Computed values

bare Ru(0001), (cyclopentadienyl)tris(dimethylamido)hafnium adsorbed on a full inhibitor layer of benzenethiol (bound by PhSH → C6H5S* + ½ H2; 1.9 per nm²), less one molecule per cell,, 1.57 nm² cell, gas at 10 Pa by transition-state theory on optB88-vdW//r²SCAN+rVV10 (remark: not checked against measurements; the inhibitors move aside, over an unknown barrier; with estimated vibrations) => base-10 logarithm of the equilibrium fractional coverage of the intact adsorbate at 250 °C, without reactions -3.9
amine-functionalized monoclinic HfO2(001) bearing 3.8 bridging NH2 and 3.8 bridging OH groups per square nanometer, MoF6 adsorbed, 1.06 nm² periodic slab, gas held at 10 Pa by transition-state theory on HSE06-D3(BJ)//r²SCAN+rVV10 (remark: not checked against measurements; includes a surface proton's move; the slab has a lower form) => base-10 logarithm of the equilibrium fractional coverage of the intact adsorbate at 250 °C, without reactions -1.8
bare Cu(111), HfCl4 adsorbed on a full inhibitor layer of butanoic acid (bound by nPrCOOH → C4H7O2* + ½ H2; 6.1 per nm²), 1.48 nm² cell, gas at 10 Pa by transition-state theory on optB88-vdW//r²SCAN+rVV10 (remark: not checked against measurements; with estimated vibrations) => base-10 logarithm of the equilibrium fractional coverage of the intact adsorbate at 250 °C, without reactions -8.6
amorphous SiO2 surface bearing 4.1 OH groups per nm², (1,3-cyclohexadiene)(methylcyclopentadienyl)iridium adsorbed, 1.45 nm² periodic slab, gas held at 10 Pa by transition-state theory on ωB97M-V//r²SCAN+rVV10 (remark: not checked against measurements; one patch of a glass that a learned potential made; the slab has a lower form) => base-10 logarithm of the equilibrium fractional coverage of the intact adsorbate at 250 °C, without reactions -3.8
W(110) (clean surface), H2O adsorbed on a full inhibitor layer of trimethoxy(phenyl)silane (bound by SiPh(OMe)3 → SiC9H13O3* + ½ H2; 1.3 per nm²), 1.48 nm² periodic slab, gas held at 10 Pa by transition-state theory on optB88-vdW//r²SCAN+rVV10 (remark: r2SCAN+rVV10 missed its lab check on layers' densities and losses; includes a rearrangement of the surface; some of the layer's molecules broke further as it was packed) => base-10 logarithm of the equilibrium fractional coverage of the intact adsorbate at 250 °C, without reactions -4.4
clean (100) surface of TiN, tricarbonyl(trimethylenemethane)ruthenium adsorbed on a full inhibitor layer of 2,2,6,6-tetramethyl-3,5-heptanedione (enol) (bound by Hthd → C11H19O2* + ½ H2; 1.7 per nm²), less one molecule per cell,, 1.78 nm² periodic slab, gas held at 10 Pa by transition-state theory on optB88-vdW//r²SCAN+rVV10 (remark: not checked against measurements; its electronic state is in doubt; with estimated vibrations) => base-10 logarithm of the equilibrium fractional coverage of the intact adsorbate at 250 °C, without reactions -2.5
Mo(110), with half a layer of O in threefold hollows (2×1), bis(cyclopentadienyl)ruthenium adsorbed, 1.12 nm² cell, gas at 10 Pa by transition-state theory on r²SCAN+rVV10 (remark: not checked against measurements) => base-10 logarithm of the equilibrium fractional coverage of the intact adsorbate at 250 °C, without reactions -5.0
amorphous Al2O3 surface bearing 7.2 OH groups per nm², tris(acetylacetonato)ruthenium adsorbed, 2.22 nm² periodic slab, gas held at 10 Pa by transition-state theory on r²SCAN+rVV10 (remark: not checked against measurements; a lower, reacted state exists; one patch of a glass that a learned potential made; the slab has a lower form) => base-10 logarithm of the equilibrium fractional coverage of the intact adsorbate at 250 °C, without reactions -3.3